Within PET-OMat-S (machine-learned potential), a CaZr4Zn5(101) slab (space group P4/mmm) (9.9 Å slab) is found to have a γ_surf of 1.3 J/m².

Within r²SCAN, a CsK2CdF5(100) slab (space group Immm) (8.7 Å slab) is found to have a γ_surf of 0.3 J/m².

The (100) surface of Zr2TiGa2 (space group P4/mbm) (10.5 Å film) was studied in SevenNet-0 (machine-learned potential), where its γ_surf equals 1.9 J/m².

Within r²SCAN, an Y2C electride(11-20) slab (space group R-3m) (7.1 Å slab) is found to have a γ_surf of 1.3 J/m².

Within MACE-MPA-0 (machine-learned potential), a MnGa3(100) slab (space group P42/mnm) (15.4 Å slab) is found to have a γ_surf of 1.2 J/m².

Within r²SCAN, a ScGaN2(010) slab (space group Cm) (8.4 Å slab) is found to have a γ_surf of 1.5 J/m².

Within WC, an YGa3(111) slab (space group Pm-3m) (14.6 Å slab) (remark: doubtful: it includes the strain energy of another functional's geometry) is found to have a γ_surf of 1.0 J/m².

The (10-10) surface of CoPd (space group P-3m1) (9.1 Å film) was studied in r²SCAN, where its γ_surf equals 1.7 J/m².